Simulation summary

formula & space group & system & functional & remark & result \\
\hline
Sc3Cu4Ge4 & Immm, no. 71 & r²SCAN geometry, a < b < c setting & HSE & - & ballistic conductance per unit area across the (001) plane 0.180 ×10¹⁵ S/m²; ballistic conductance per unit area across the (100) plane 0.293 ×10¹⁵ S/m²; ballistic conductance per unit area across the (010) plane 0.244 ×10¹⁵ S/m²; ballistic conductance per unit area across the (110) plane 0.295 ×10¹⁵ S/m²; ballistic conductance per unit area across the (101) plane 0.288 ×10¹⁵ S/m²; ballistic conductance per unit area across the (011) plane 0.242 ×10¹⁵ S/m² \\
Li7Ge2 & Cmmm, no. 65 & r²SCAN meta-GGA geometry, axes labelled b, a, c from longest to shortest & r2SCAN+SOC & - & ballistic conductance per unit area across the (001) plane 0.222 ×10¹⁵ S/m²; ballistic conductance per unit area across the (100) plane 0.129 ×10¹⁵ S/m²; ballistic conductance per unit area across the (010) plane 0.0644 ×10¹⁵ S/m²; ballistic conductance per unit area across the (110) plane 0.112 ×10¹⁵ S/m²; ballistic conductance per unit area across the (101) plane 0.211 ×10¹⁵ S/m²; ballistic conductance per unit area across the (011) plane 0.214 ×10¹⁵ S/m² \\
B2 TiRh & Pm-3m, no. 221 & r2SCAN lattice parameters and atomic positions & LAK & the lattice has imaginary phonons at 295 K in one or more functionals & ballistic conductance per unit area across the (001) plane 1.36 ×10¹⁵ S/m²; ballistic conductance per unit area across the (110) plane 1.38 ×10¹⁵ S/m²; ballistic conductance per unit area across the (111) plane 1.40 ×10¹⁵ S/m² \\
Mg2Pb & Pnma, no. 62 & DFT-r2SCAN optimised structure, b0 < a0 < c0 & HSE & - & ballistic conductance per unit area across the (001) plane 0.223 ×10¹⁵ S/m²; ballistic conductance per unit area across the (100) plane 0.259 ×10¹⁵ S/m²; ballistic conductance per unit area across the (010) plane 0.280 ×10¹⁵ S/m²; ballistic conductance per unit area across the (110) plane 0.288 ×10¹⁵ S/m²; ballistic conductance per unit area across the (101) plane 0.251 ×10¹⁵ S/m²; ballistic conductance per unit area across the (011) plane 0.279 ×10¹⁵ S/m² \\
LaAg2Si2 & I4/mmm & r2SCAN structure & GGA-PBEsol & - & ballistic conductance per unit area across the (001) plane 0.385 ×10¹⁵ S/m²; ballistic conductance per unit area across the (100) plane 0.369 ×10¹⁵ S/m²; ballistic conductance per unit area across the (110) plane 0.360 ×10¹⁵ S/m²; ballistic conductance per unit area across the (101) plane 0.378 ×10¹⁵ S/m²; ballistic conductance per unit area across the (111) plane 0.369 ×10¹⁵ S/m² \\
WAlB MAB phase & - & - & GGA-PBEsol & not checked against measurements & ballistic conductance per unit area across the (001) plane 0.330 ×10¹⁵ S/m²; ballistic conductance per unit area across the (100) plane 0.458 ×10¹⁵ S/m²; ballistic conductance per unit area across the (010) plane 0.203 ×10¹⁵ S/m²; ballistic conductance per unit area across the (110) plane 0.449 ×10¹⁵ S/m²; ballistic conductance per unit area across the (101) plane 0.397 ×10¹⁵ S/m²; ballistic conductance per unit area across the (011) plane 0.325 ×10¹⁵ S/m² \\
ScNi & Pm-3m, no. 221 & r2SCAN lattice parameters and atomic positions & LAK & - & ballistic conductance per unit area across the (001) plane 0.920 ×10¹⁵ S/m²; ballistic conductance per unit area across the (110) plane 1.05 ×10¹⁵ S/m²; ballistic conductance per unit area across the (111) plane 1.12 ×10¹⁵ S/m² \\
Fe3Al2Si4 & Cmcm, no. 63 & geometry optimized at the r²SCAN level, axis convention a < c < b & GGA-PBEsol & - & ballistic conductance per unit area across the (001) plane 0.0851 ×10¹⁵ S/m²; ballistic conductance per unit area across the (100) plane 0.540 ×10¹⁵ S/m²; ballistic conductance per unit area across the (010) plane 0.0897 ×10¹⁵ S/m²; ballistic conductance per unit area across the (110) plane 0.518 ×10¹⁵ S/m²; ballistic conductance per unit area across the (101) plane 0.508 ×10¹⁵ S/m²; ballistic conductance per unit area across the (011) plane 0.0874 ×10¹⁵ S/m² \\